Computed values

- double perovskite Ca2TiSiO6, +4.5% biaxial strain parallel to (001), zero out-of-plane strain: r²SCAN conduction-band effective mass 1.31 m_e
- MgHf2O5 (space group Cmcm), P = 5 GPa: GGA-PBEsol (remark: doubtful) conduction-band effective mass 0.50 m_e
- ordered Cd0.25Zn0.75O (space group Imm2): GGA-PBEsol (remark: doubtful: the gap is so narrow that the bands may be inverted) conduction-band effective mass 0.11 m_e
- W2Mo2S5Se3, sheet, +2.4% uniaxial strain in its plane, at right angles to a shortest lattice vector: MS2 conduction-band effective mass 0.38 m_e
- ordered GaP0.8As0.2 (space group Imm2): RPBE conduction-band effective mass 0.09 m_e
- Ba2HfZrO6 (space group Fm-3m), P = 6 GPa: rev-vdW-DF2 conduction-band effective mass 0.46 m_e
- Cs2MnNiI6 (space group P-3m1), -1.2% [1-100] uniaxial strain: GGA-PBE (remark: doubtful) conduction-band effective mass 1.58 m_e
- WMoSTe3 (space group P3m1), +1% [11-20] uniaxial strain: rev-vdW-DF2 conduction-band effective mass 0.58 m_e
- ZrPtS4 (space group P2/m), +1.5% biaxial strain parallel to (100), zero out-of-plane strain: r²SCAN+D3(BJ) conduction-band effective mass 0.47 m_e
- ordered Hf0.25Ti0.75O2 (space group C2/m), +0.8% [001] uniaxial strain: GGA-PBE (remark: doubtful) conduction-band effective mass 0.97 m_e
- wurtzite CdSe (space group P63mc): r²SCAN conduction-band effective mass 0.10 m_e; vs expt.: electron mass = 0.13 m_e (wurtzite, 300 K)
- marcasite-type RuAs2 (space group Pnnm): r²SCAN conduction-band effective mass 0.76 m_e